DFT results

crystal, space group, method, result
rhombohedral Na2BiInI6, "R3, No. 146", r2SCAN+rVV10, mean Bader charge (Na) 0.87 e; mean Bader charge (Bi) 1.20 e; mean Bader charge (In) 0.66 e; mean Bader charge (I) -0.60 e
La8Co2Ir, C2/m, r2SCAN, mean Bader charge (La) 0.66 e; mean Bader charge (Co) -1.64 e; mean Bader charge (Ir) -1.99 e
cubic TiMnNiAl, "F-43m, No. 216", r2SCAN, mean Bader charge (Ti) 1.32 e; mean Bader charge (Mn) -1.15 e; mean Bader charge (Ni) -1.73 e; mean Bader charge (Al) 1.57 e
Ca2Ir4Ga3Sn, P-4m2, r2SCAN, mean Bader charge (Ca) 1.46 e; mean Bader charge (Ir) -1.26 e; mean Bader charge (Ga) 0.48 e; mean Bader charge (Sn) 0.69 e
orthorhombic PdGe2, "Pnnm, No. 58", r2SCAN, mean Bader charge (Pd) -0.48 e; mean Bader charge (Ge) 0.24 e
triclinic C6H7AuN4, "P-1, No. 2", r2SCAN+rVV10, mean Bader charge (Au) 0.30 e; mean Bader charge (C) 0.65 e; mean Bader charge (N) -1.39 e; mean Bader charge (H) 0.19 e
orthorhombic TaPd5Pt2, "Pbam, No. 55", r2SCAN, mean Bader charge (Ta) 1.78 e; mean Bader charge (Pd) -0.14 e; mean Bader charge (Pt) -0.55 e
monoclinic KTiCl4, "C2/c, No. 15", r2SCAN+U+rVV10, mean Bader charge (K) 0.88 e; mean Bader charge (Ti) 1.93 e; mean Bader charge (Cl) -0.70 e
trigonal CuCoGaF6, "P-31c, No. 163", r2SCAN+U, mean Bader charge (Cu) 0.88 e; mean Bader charge (Co) 1.54 e; mean Bader charge (Ga) 2.18 e; mean Bader charge (F) -0.77 e
monoclinic Na5HgS3, "C2/c, No. 15", r2SCAN, mean Bader charge (Na) 0.84 e; mean Bader charge (Hg) 0.04 e; mean Bader charge (S) -1.41 e
hexagonal TiNi4Pt, "P6/mmm, No. 191", r2SCAN, mean Bader charge (Ti) 1.55 e; mean Bader charge (Ni) -0.15 e; mean Bader charge (Pt) -0.95 e
cubic AgGaCr4S8, "F-43m, No. 216", r2SCAN, mean Bader charge (Ag) 0.46 e; mean Bader charge (Ga) 1.33 e; mean Bader charge (Cr) 1.41 e; mean Bader charge (S) -0.93 e
orthorhombic HfCoAl3, "Pnma, No. 62", r2SCAN, mean Bader charge (Hf) 1.24 e; mean Bader charge (Co) -4.36 e; mean Bader charge (Al) 1.04 e
orthorhombic PdRuO4, "Cmmm, No. 65", r2SCAN, mean Bader charge (Pd) 1.54 e; mean Bader charge (Ru) 1.98 e; mean Bader charge (O) -0.88 e
trigonal Ta3Te2Se4, "P3m1, No. 156", r2SCAN+rVV10, mean Bader charge (Ta) 1.52 e; mean Bader charge (Te) -0.59 e; mean Bader charge (Se) -0.84 e
hexagonal Y3CuGeSe7, "P63, No. 173", r2SCAN, mean Bader charge (Y) 1.98 e; mean Bader charge (Cu) 0.27 e; mean Bader charge (Ge) 1.03 e; mean Bader charge (Se) -1.03 e
monoclinic CsRbUSe3, "C2/c, No. 15", r2SCAN+rVV10, mean Bader charge (Cs) 0.81 e; mean Bader charge (Rb) 0.80 e; mean Bader charge (U) 1.92 e; mean Bader charge (Se) -1.18 e
rhombohedral LaCo2Zn, "R-3m, No. 166", r2SCAN, mean Bader charge (La) 1.31 e; mean Bader charge (Co) -0.52 e; mean Bader charge (Zn) -0.26 e
tetragonal Zr6PdZn, "I4/mmm, No. 139", r2SCAN, mean Bader charge (Zr) 0.43 e; mean Bader charge (Pd) -1.58 e; mean Bader charge (Zn) -0.97 e
tetragonal NbFe2Pt9, "P4/mmm, No. 123", r2SCAN, mean Bader charge (Nb) 1.75 e; mean Bader charge (Fe) 1.03 e; mean Bader charge (Pt) -0.42 e
monoclinic C10H16BrCuN4S2, "C2/c, No. 15", r2SCAN+rVV10, mean Bader charge (N) -1.32 e; mean Bader charge (H) 0.09 e; mean Bader charge (Cu) 0.46 e; mean Bader charge (C) 0.43 e; mean Bader charge (S) -0.13 e; mean Bader charge (Br) -0.68 e
triclinic Li4Cr3V3W2O16, "P1, No. 1", r2SCAN+U, mean Bader charge (Li) 0.90 e; mean Bader charge (Cr) 1.84 e; mean Bader charge (V) 1.93 e; mean Bader charge (W) 2.90 e; mean Bader charge (O) -1.29 e
monoclinic Mn4P3, "C2/m, No. 12", r2SCAN, mean Bader charge (Mn) 0.81 e; mean Bader charge (P) -1.08 e
monoclinic Fr4Sb2S5, "Cm, No. 8", r2SCAN+rVV10, mean Bader charge (Fr) 0.82 e; mean Bader charge (Sb) 1.06 e; mean Bader charge (S) -1.08 e
triclinic C20H15BrN2OS, "P-1, No. 2", r2SCAN+rVV10, mean Bader charge (C) 0.12 e; mean Bader charge (H) 0.10 e; mean Bader charge (O) -1.21 e; mean Bader charge (N) -1.30 e; mean Bader charge (S) 0.03 e; mean Bader charge (Br) -0.07 e
tetragonal Hf5MnCo4, "P4/mmm, No. 123", r2SCAN, mean Bader charge (Hf) 1.32 e; mean Bader charge (Mn) -1.23 e; mean Bader charge (Co) -1.35 e
Cr2P4O13, P21/c, r2SCAN+U, mean Bader charge (Cr) 2.03 e; mean Bader charge (P) 3.90 e; mean Bader charge (O) -1.51 e
orthorhombic La2InGaSe5, "Cmc21, No. 36", r2SCAN+rVV10, mean Bader charge (La) 1.82 e; mean Bader charge (In) 0.62 e; mean Bader charge (Ga) 1.04 e; mean Bader charge (Se) -1.06 e
monoclinic MnPdRh2S8, "P2/m, No. 10", r2SCAN, mean Bader charge (Mn) 1.23 e; mean Bader charge (Pd) 0.39 e; mean Bader charge (Rh) 0.52 e; mean Bader charge (S) -0.33 e
rhombohedral Ag3Bi3MnSe8, "R-3m, No. 166", r2SCAN+rVV10, mean Bader charge (Ag) 0.41 e; mean Bader charge (Bi) 1.09 e; mean Bader charge (Mn) 1.20 e; mean Bader charge (Se) -0.71 e
triclinic C14H19CrNO2S2, "P-1, No. 2", r2SCAN+rVV10, mean Bader charge (N) -1.24 e; mean Bader charge (H) 0.04 e; mean Bader charge (Cr) 1.26 e; mean Bader charge (C) 0.13 e; mean Bader charge (O) -1.23 e; mean Bader charge (S) -0.10 e
tetragonal Sc3HfIr12, "P4/mmm, No. 123", r2SCAN, mean Bader charge (Sc) 1.64 e; mean Bader charge (Hf) 1.90 e; mean Bader charge (Ir) -0.57 e